First-principles data

TiSn2S6, freestanding sheet, +2.25% biaxial strain in its plane; hybrid DFT (HSE06); calculated bandgap energy: 1.48 eV
SnGeSi2O8 (space group C2), +1.2% biaxial strain in the (001) plane; DFT-PBEsol; calculated bandgap energy: 3.39 eV
V3InO6 (space group R3), no spin; DFT (r2SCAN); calculated bandgap energy: 0.00 eV
MnFe5Ni6 (space group P4/mmm), -3% biaxial strain in the (001) plane, other dimensions held; DFT-PBE; calculated bandgap energy: 0.00 eV
TiSn3S2Se6 (space group P3m1), at 4.5 GPa; PBE0; calculated bandgap energy: 1.17 eV
MgScAlO4 (space group R3m), at 4 GPa; SCAN; calculated bandgap energy: 5.16 eV
PbTiO3 (space group Amm2), on the lattice of BaTiO3; GLLB-SC; calculated bandgap energy: 3.52 eV
diamond (C), at 9 GPa; DFT (LDA); calculated bandgap energy: 4.23 eV; vs measured: C (diamond, Fd-3m) at ambient pressure: band gap = 5.5 eV (300 K)